compound & theory & remark & result \\
\hline
Pm$\bar{3}$m BaZrO$_3$ (100)/P4/nmm SnO (001) & r²SCAN+rVV10 & - & ideal work of separation (W$_{sep}$) 0.39 J/m2; closest atomic contact across the interface 3.40 Å; interfacial dipole shift -0.08 eV \\
Fm$\bar{3}$m Ir (111)/Cmc2$_1$ Zn$_2$PN$_3$ (100) & r²SCAN+rVV10 & this method failed a lab check: work of separation & ideal work of separation (W$_{sep}$) 2.32 J/m2 \\
Im$\bar{3}$m Ta (110)/I4$_1$/amd LuVO$_4$ (110) & r²SCAN+rVV10 & this method failed a lab check: work of separation & ideal work of separation (W$_{sep}$) 2.23 J/m2 \\
I$\bar{4}$3d Th$_3$Sb$_4$ (110)/F$\bar{4}$3m CuBr (110) & r²SCAN+rVV10 & - & ideal work of separation (W$_{sep}$) 1.26 J/m2; closest atomic contact across the interface 2.53 Å; interfacial dipole shift -0.76 eV \\
Na (110)/LaAlO$_3$ (10$\bar{1}$0) stack & r²SCAN+rVV10 & this method failed a lab check: a work of adhesion's change between two substrates & separation work 0.58 J/m2; work of adhesion (capped at twice the metal surface energy) 0.53 J/m2; Young–Dupré contact angle 0 deg \\
Pnnm Bi$_2$O$_2$S (110)/Fm$\bar{3}$m Cs$_2$ZrCl$_6$ (111) & r²SCAN+rVV10 & - & ideal work of separation (W$_{sep}$) 0.37 J/m2; closest atomic contact across the interface 3.07 Å; interfacial dipole shift -0.18 eV \\
I4/mcm CuAl$_2$ (110)/R$\bar{3}$ CaPdF$_6$ (01$\bar{1}$2) & r²SCAN+rVV10 & this method failed a lab check: work of separation & ideal work of separation (W$_{sep}$) 7.08 J/m2 \\
Cmcm ZrSi (001)/I4/mcm AgAuF$_4$ (112) & r²SCAN+rVV10 & this method failed a lab check: work of separation & ideal work of separation (W$_{sep}$) 4.22 J/m2 \\